DFT results

| crystal | space group | case | theory | remark | result |
|---|---|---|---|---|---|
| LiF(100) | - | ligand transfer F* + Ga(NMe2)3 → NMe2* + GaF(NMe2)2, which hands NMe2 to a top Li atom (originally bonded to 5 F), surface unit cell of 1.18 nm² | ωB97M-V//r2SCAN+rVV10 | not checked against measurements | initial-state adsorption energy E_ads (negative values indicate binding) -1.09 eV; net reaction energy including product desorption, relative to the separated reactants, for the lowest-energy surface form found 2.24 eV |
| the gas-phase dissociative electron attachment e⁻ + Hf(NMe2)3(NSi2H6) → Hf(NMe2)3 + NSi2H6⁻ | - | - | PBE0-D3(BJ)//ωB97X-D3(BJ) | not checked against measurements | Eth (thermochemical, 0 K) 2.15 eV |
| SiH3Cl adsorbed on Si-terminated PtSi(011) (axes b < a < c) precovered with 4.4 PF3 per nm² | - | 1.58 nm² surface supercell | rev-vdW-DF2 | this method missed its lab check on clean surfaces; the layer rearranges into a lower form than its reference; the search may have missed a lower arrangement of the layer | E_ads (negative if bound) -0.30 eV; change in adsorption energy relative to the clean surface (positive = weaker binding) 0.02 eV |
| complex between the products Mo(CH2CHCH2)3I and CH3CHCH2 of the gas-phase Mo(CH2CHCH2)4 + HI protolysis | - | spin-zero state | ωB97X-D3(BJ) | - | r(H–C) for the bond made in the reaction 1.10 Å; H-C Mayer bond order (bond formed by the reaction) 0.95 |
| a-In-Ga-O (cation ratio In:Ga = 2:1) | - | Ga atom (bonded to 4 O; 3.71 Å from the defect) at interstitial H (charge -1; as H on metal; nearest metals Ga at 1.6 Å, In at 2.3 Å, In at 2.9 Å, In at 3.5 Å and In at 3.6 Å) | LAK on r2SCAN geometries | such values missed their lab check; a learned potential made the glass; usually not the lowest form at this charge; includes a lasting rearrangement of the glass | ⁷¹Ga quadrupolar coupling constant C_Q 22.0 MHz |
| oxygen interstitial near the heterointerface of an amorphous HfO2 film on amorphous InGaZn4O7 | - | distance to interface 2 = 1.0 Å, in a-InGaZn4O7, CN(O) = 2 at q = +2, CN(Hf) = 2 and CN(Zn) = 1 at q = -2 | TASK | one site in one model; shallow levels aren't counted; includes a wider rearrangement of the stack; the defect moves or rebonds away from this site; its depth differs with its charge | thermodynamically stable charge state with EF at the valence band maximum of amorphous InGaZn4O7 2 e; q(EF = E_CBM), a-InGaZn4O7 -2 e |
| reaction RhCl(CO)2* + H* → Rh(CO)2* + HCl* on Si-terminated MnP-type RhSi(011) (axes b < a < c) precovered with 12.6 H per nm² | - | 1.58 nm² surface supercell | r2SCAN+rVV10//rev-vdW-DF2 | the same calculation in rev-vdW-DF2 missed its lab check on clean surfaces' barriers; the layer rearranges into a higher form than its reference, and a lower one may exist; it may split as it lands | activation barrier with respect to the separately adsorbed reactants 1.53 eV |
| wurtzite AlN | - | Li_Al-V_N complex, charge -2, spin 1/2, about Cs symmetry, nucleus: Al with 3 N at 1.92 to 1.96 Å, 2.99 Å from the atom with the most spin, mean of 2 alike | PBEsol on HSE06 geometries | - | atomic spin population (Voronoi partitioning) 0.146 electrons |
| near-interface H interstitial in SiO2/Si(111) | - | site in a-SiO2 at 0.1 Å from interface no. 1, coordinated by 2 Si in the +1 state and by 1 Si in the -1 state | HSE06 | one site in one model; a metastable level; this method missed its lab check | thermodynamic charge-state transition energy (+1/0) from the top of the silicon valence band 0.71 eV; (+1/0) charge transition level below the CBM of Si 0.42 eV; +1/0 CTL referenced to the VBM of amorphous SiO2 4.21 eV; (+1/0) charge transition level below the CBM of amorphous SiO2 3.26 eV; thermodynamic charge-state transition energy (0/-1) from the top of the silicon valence band 0.71 eV; (0/-1) charge transition level below the CBM of Si 0.42 eV |
| the aqueous reaction CH3C(O)OOH + SiH3(CH3) → CH3COOH + SiH2(OH)(CH3) | - | undissociated molecules at 1 mol/L in pure water, no explicit solvent | PBE0-D3(BJ)/SMD//B3LYP-D4 | checked against only a few measurements | Gibbs free energy of reaction at 25 °C -417.5 kJ/mol |
| amorphous In-Ga-Zn-O (In:Ga:Zn = 1:3:6) | - | Zn atom (bonded to 4 O; 3.39 Å from the defect) (the higher in coupling of 2 such) at an O vacancy holding one H (charge -1; as H on metal; the missing O was bonded to 1 Ga and 2 Zn; nearest metals Ga at 1.8 Å, Zn at 1.9 Å, Zn at 2.5 Å, Ga at 2.9 Å and Zn at 3.4 Å) | HSE06 on r2SCAN geometries | such values missed their lab check; a learned potential made the glass; it may ionize in a larger cell; metals trap two of the electrons, and in HSE06 such forms are almost never as stable as charge +1 | C_Q(⁶⁷Zn) 20.3 MHz |
| MgO | Fm-3m | interstitial Fe, charge +2, 4 unpaired electrons | r2SCAN + T-matrix | not checked against measurements; the defect's scattering is probably a little low; a charged defect's resonance can depend on the cell's size; leaves out scattering by the defect's spin or reorientation; rough, as an atom is too loosely held to be harmonic | lowest phonon scattering resonance frequency (sharp or broad) from phase-shift analysis 1.6 THz |